Calculated properties

amorphous SiO2 surface with a free OH density of 1.4 nm⁻², one impact of a neutral 25 eV Ar atom, incident along the normal, aimed at a point 0.1 Å from the middle of the widest gap between the top atoms, on a line that passes 0.78 Å from O 3.4 Å below the top and 1.48 Å from Si 3.7 Å below the top, slab at 0 K, at the moment of the greatest force on the projectile / r²SCAN molecular dynamics (remark: one trajectory, not a mean; a learned potential made the glass) / force on the incident particle 21.0 eV/Å / internuclear distance between the projectile and the closest O atom 1.76 Å / vertical distance of the projectile below the host's top atom (negative above it) 2.13 Å
a free-standing (001) film of 8 cation layers cut from tetragonal (P42/nmc) ZrO2, indexed on a 3.6 × 3.6 × 5.2 Å cell, with 2 H2O taken up on each face per 26 Å² cell / r²SCAN+rVV10 (remark: not checked against measurements; it may have no barrier to the lower form; only metastable) / interlayer separation Δz between cation planes 1 and 2 (plane 1 at the surface, two-face average) 2.570 Å / interlayer separation Δz between cation planes 2 and 3 (plane 1 at the surface, two-face average) 2.579 Å / interlayer separation Δz between cation planes 3 and 4 (plane 1 at the surface, two-face average) 2.589 Å / interlayer separation Δz between cation planes 4 and 5 (plane 1 at the surface, two-face average) 2.593 Å
amorphous HfO2 with 6.7 OH per 100 Å² of surface, tetrakis(tert-butoxo)hafnium adsorbed on a full inhibitor layer of acetic acid (bound by AcOH + OH* → C2H3O2* + H2O; 6.7 per nm²), less one molecule per cell,, cell footprint 1.19 nm², gas pressure set to 10 Pa / transition-state theory on r²SCAN+rVV10 (remark: not checked against measurements; crowded by its periodic images; one patch of a glass that a learned potential made; with estimated vibrations) / log10 of the equilibrium site occupancy (fraction of sites) by the intact molecule at 250 °C, neglecting reactions -7.4
β-Si3N4(0001) with 6.0 OH and 6.0 NH per nm², surface Si atom (bonded to 4 N; 2.8 Å below the surface's top heavy atom; one of 9 alike) / r²SCAN ΔSCF on r²SCAN+rVV10 geometries (remark: its lab check passed, but had no case like this; the surface is metastable, as it has a lower form) / Si 2p3/2 BE (vs. E_vac, one-point calibration to experiment) 107.23 eV
gaseous SiBrI, name: bromoiodosilylene / B2GP-PLYP-D3(BJ)//ωB97X-D3(BJ) (remark: not checked against measurements) / vertical EA 1.31 eV / EA_ad 1.60 eV / negative-ion vertical detachment energy 1.72 eV
reaction H2* + F* → HF* + H* on Al/Rh-terminated RhAl(110) / harmonic transition-state theory on r²SCAN+rVV10//rev-vdW-DF2 (remark: the same calculation in rev-vdW-DF2 missed its lab check on barriers) / log10 of the forward rate constant in s⁻¹ at 200 °C, per site at unit coverages 4.5 / log10 of the forward rate constant in s⁻¹ at 300 °C, per site at unit coverages 6.0 / log10 of the forward rate constant in s⁻¹ at 400 °C, per site at unit coverages 7.0 / log10 of the reverse rate coefficient in s⁻¹ per surface site at 300 °C, for unit coverages of the reacting species 12.0
wurtzite AlN with Mg on 8.33% of the cation sites and Hf on 8.33% of the cation sites, (0001) film at -3% biaxial strain, one quasi-random Al40Mg4Hf4N48 cell, single domain / r²SCAN (remark: not checked against measurements) / elastic stiffness coefficient c11 (Voigt notation) 403 GPa / elastic stiffness coefficient c12 (Voigt notation) 177 GPa / elastic stiffness coefficient c13 (Voigt notation) 120 GPa / elastic stiffness coefficient c33 (Voigt notation) 385 GPa / elastic stiffness coefficient c44 (Voigt notation) 93 GPa
Ru(0001) (clean surface), C atom (in C4H11OSi; bonded to 3 H and Si, and to Ru of the surface) of reacted SiMe3(OEt) (split into C4H11OSi (on Ru) and CH3 (on Ru)), surface concentration Γ = 0.99 nm⁻² / r²SCAN ΔSCF on r²SCAN+rVV10 geometries (remark: its lab check passed, but had no case like this; other products may be lower) / C 1s core-level binding energy relative to E_F (calibrated against one experimental peak) 283.55 eV
SiH3CH3/Mo(110) / rev-vdW-DF2 (remark: some starts fell apart, so it may be short-lived) / change in zero-point energy upon adsorption -0.05 eV / total net Bader charge summed over the adsorbate atoms -0.57 e / adsorption-induced work function change at a coverage of one adsorbate per 1.12 nm² -0.29 eV / highest adsorbate normal-mode frequency (harmonic approximation) 3024 cm^-1
polar orthorhombic HfO2 (space group Pca2_1) with 3.12% of the cations replaced by Y and 3.12% by Nb, no applied stress, Hf30YNbO64 quasirandom supercell (one configuration), homogeneous reversal via polar-spacer layer interchange / r²SCAN+rVV10 (remark: not checked against measurements; another path to the same state is lower) / polarisation switching barrier 86.6 meV per formula unit
gas-phase dissociation Sn(OH)(dmap) → Sn(dmap) + OH, dmap: 1-dimethylamino-2-propoxo / r²SCAN-D4//ωB97X-D3(BJ) (remark: not checked against measurements) / ΔE_diss(0 K) 4.06 eV
gas-phase dissociative electron attachment e⁻ + WCp(NO) → W(NO) + Cp⁻ / ωB97M-V//ωB97X-D3(BJ) (remark: not checked against measurements; a ground state's spin is unsure; spin-contaminated) / thermodynamic energy threshold E_thr at 0 K 2.57 eV
gas-phase reaction GeCl3(OMe) → GeCl2(OMe) + Cl / a collision-limit estimate on ωB97M-V//PBE0-D3(BJ) (remark: not checked against measurements) / common logarithm of an upper bound on the high-pressure-limit rate constant in s⁻¹ at 200 °C -24.1 / common logarithm of an upper bound on the high-pressure-limit rate constant in s⁻¹ at 300 °C -16.8 / common logarithm of an upper bound on the high-pressure-limit rate constant in s⁻¹ at 400 °C -11.8
gas-phase ion-pair formation e⁻ + Et2S → CH3CH2S⁻ + C2H5⁺ + e⁻, parent molecule: diethyl sulfide / ωB97M-V//ωB97X-D3(BJ) (remark: not checked against measurements) / thermodynamic energy threshold E_thr at 0 K 9.16 eV
gas-phase reaction RhCl(PF3)2 + H2 → RhH(PF3)2 + HCl / transition-state theory on ωB97M-V (remark: not checked against measurements; the saddle lies below the separated products; oxidative addition wasn't searched) / log10 of the pseudo-first-order rate constant in s⁻¹ at 100 Pa of co-reactant and 200 °C -0.2 / log10 of the pseudo-first-order rate constant in s⁻¹ at 100 Pa of co-reactant and 300 °C 1.2 / log10 of the pseudo-first-order rate constant in s⁻¹ at 100 Pa of co-reactant and 400 °C 2.3
reaction TiBr4(g) + 2 Si2H6(g) → TiSi2(s) + 2 SiBr2(g) + 6 H2(g) / r²SCAN+rVV10//rev-vdW-DF2 (remark: this method missed its lab check, putting depositions too far uphill) / electronic energy change of the reaction, ΔE 3.00 eV / Gibbs free energy of reaction at 200 °C and 1 bar partial pressure of each gas 0.00 eV / Gibbs free energy of reaction at 300 °C and 1 bar partial pressure of each gas -0.56 eV / Gibbs free energy of reaction at 400 °C and 1 bar partial pressure of each gas -1.12 eV
otherwise H-terminated Si(001)-2×1, band of the Ge-H stretch of GeH bonded to Ge and two Si (one mode per cell) at the reacting site after the step SbH3(g) → SbH2* + H* (at the two atoms of one dimer (bare Ge and bare Ge)), cell covering 2.4 square nanometres / r²SCAN+rVV10 (remark: not checked against measurements; this method's intensities are noisy on Si and Ge, and weak ones by twofold or more; the product may have lower forms) / infrared band strength per cell for out-of-plane polarisation 21 km/mol
gaseous FeCl(CO)2, name: dicarbonylchloroiron / r²SCAN-D4//ωB97X-D3(BJ) (remark: not checked against measurements) / negative-ion vertical detachment energy 2.85 eV
Ti(OiPr)4 adsorbed on bare α-Al2O3(0001), adsorbed without dissociation, 0.73/nm² / r²SCAN+rVV10 (remark: not checked against measurements) / ΔE_ads (negative means binding) -5.33 eV
rutile TiO2 with 1 Ti replaced by Ca and 2 by Ta in a supercell of 16 formula units, most stable configuration found, cell and ions fully relaxed, P1 symmetry, ideal rutile axes (a ≤ b) / PBEsol on r²SCAN+rVV10 geometries (remark: not checked against measurements; the rutile cell can't hold a distortion that may lower it) / mean Born effective charge Z*_aa of Ca 2.79 e / average Born effective charge of Ca along the b axis 2.79 e / average Born effective charge of Ca along the c axis 2.93 e / mean Born effective charge Z*_aa of Ti 6.02 e / average Born effective charge of Ti along the b axis 5.97 e / average Born effective charge of Ti along the c axis 7.30 e
H-covered Ge(001)-2×1, with its top layer of Si, reaction H* + H* → H2(g) (recombinative desorption) at the two atoms of one dimer (Si-H and Si-H), cell cross-section 2.56 nm² parallel to the surface / RPBE//r²SCAN+rVV10 (remark: r2SCAN+rVV10 missed its lab check on barriers) / barrier height 2.44 eV / reverse barrier from the adsorbed products 0.69 eV
O vacancy filled by one H in amorphous In-Ga-Zn oxide, In:Ga:Zn atomic ratio 5:1:3, averaged over sites / DD-PBE0 (remark: a learned potential made the glass; not checked against measurements; in r2SCAN it would probably ionise first at some sites) / lowest elementary-step migration energy of metal-bound H to another metal, charge +1 1.80 eV / minimum barrier for a single hop converting M–H to hydroxyl, q = +1 1.33 eV
the gas-phase dissociative ionization e⁻ + MoF5(NCO) → MoF5 + NCO⁺ + 2 e⁻ / PBE0-D3(BJ)//ωB97X-D3(BJ) (remark: not checked against measurements) / thermodynamic energy threshold E_thr at 0 K 14.18 eV
bixbyite In2O3, O(i) center, charge 0, C1 symmetry, local vibrational mode: the only one, mainly a stretch of O-O / r²SCAN (remark: its lab check passed, but had no case like this) / harmonic vibrational frequency 917 cm^-1 / harmonic vibrational frequency with ¹⁸O substituted for ¹⁶O at the defect O atom 893 cm^-1 / harmonic vibrational frequency with one ¹⁶O atom 1.49 Å from the defect's O replaced by ¹⁸O 891 cm^-1
gas-phase FeH2(CO)2 fragmenting into FeH(CO)2 and atomic hydrogen / B2GP-PLYP-D3(BJ)//ωB97X-D3(BJ) (remark: not checked against measurements; a ground state's spin is unsure; spin-contaminated) / ΔE_diss(0 K) 2.73 eV
Si4O5N2 (amorphous), reaction Si-N + H2O → Si-OH + H-N of one molecule with one Si-N bond, one reaction site chosen for its low-lying saddle point, scissile bond 1.75 Å, target Si with a first shell of 2 O and 2 N, leaving N shared by 3 Si at 115° and 129° to the scissile bond / r²SCAN+rVV10 (remark: this method missed its lab check on reaction energies; a learned potential made the glass; the attacked bond doesn't fully break) / product-state energy with the free molecule plus empty glass as the zero of energy (negative = more stable) -0.44 eV
W(110) (clean surface), C atom (bonded to H, O and 2 C) of intact adsorbed iPrOH, surface concentration Γ = 0.88 nm⁻² / r²SCAN ΔSCF on r²SCAN+rVV10 geometries (remark: not checked against measurements) / core-level C 1s binding-energy shift (relative to C bonded to H, O and 2 C in gaseous iPrOH, after adding the adsorbate-free surface's work function) -0.51 eV / initial-state part of the C 1s shift (relative to C bonded to H, O and 2 C in gaseous iPrOH, after adding the adsorbate-free surface's work function) 1.82 eV / final-state (screening) part of the C 1s shift (relative to C bonded to H, O and 2 C in gaseous iPrOH, after adding the adsorbate-free surface's work function) -2.33 eV
bare W(110) vs. amorphous Si3N4 (4.3 nm⁻² NH2, 4.3 nm⁻² NH), initial uptake of tetrakis(dimethylamido)hafnium with no inhibitor, precursor supplied at 10 Pa / transition-state theory on r²SCAN+rVV10 (no better than guessing on published processes) (remark: this method missed its lab check on sticking probabilities; first steps on ideal surfaces, not a film's selectivity; one patch of a glass that a learned potential made; the slab has a lower form; this approach missed its lab check on selectivity; uptake on W(110) may be too high) / log10 of the ratio of the uptake rate on W(110) to that on Si3N4 at 150 °C 0.8 / log10 of the ratio of the uptake rate on W(110) to that on Si3N4 at 250 °C 2.3 / log10 of the ratio of the uptake rate on W(110) to that on Si3N4 at 350 °C 3.5
Ge-substituted Al0.67Sc0.33N in the zinc blende structure, 6.25% of cation sites, charge-balanced by empty cation sites (2.08% of cation sites), σ = 0, single SQS configuration, Al28Sc16Ge3N48 / r²SCAN (remark: not checked against measurements) / lattice constant a 4.549 Å
a 6-atom Sb cluster on monolayer WS2, lowest flat-lying form / r²SCAN+rVV10 (remark: the flat form isn't level) / smallest Sb-Sb separation within the cluster 2.66 Å / shortest bond length to surface S 3.40 Å / total Bader charge of the cluster 0.18 e / net spin magnetisation of the cluster by Hirshfeld partitioning 0.0 μB / adhesion energy from a single-point free-cluster reference at the supported geometry (positive if bound) 1.02 eV
gas-phase dissociative electron attachment e⁻ + SiMe2(OSiMe3)2 → (CH3)3SiOSi(CH3)OSi(CH3)3⁻ + CH3, parent molecule: octamethyltrisiloxane / PBE0-D3(BJ)//ωB97X-D3(BJ) (remark: not checked against measurements) / thermodynamic energy threshold E_thr at 0 K 2.83 eV
wet-etch step in which HF in water breaks the Si-O bond of SiF3-OGe(OH)3 (cluster model of the oxide formed on SiGe), 3 extra explicit H2O, [etchant] = 1 M, associative pathway / r²SCAN-D4/SMD//B3LYP-D4 (remark: this method missed its lab check; in ωB97M-V/SMD it lies below a neighboring minimum, so is no barrier from that side) / Gibbs free energy of the fourth transition state (H transfer) relative to the separated reactants at 25 °C 1.9 kJ/mol